formula & symmetry & theory & heat of formation [eV atom⁻¹] \\
\hline
NaGaH4 & Cmcm & r2SCAN & -0.17 \\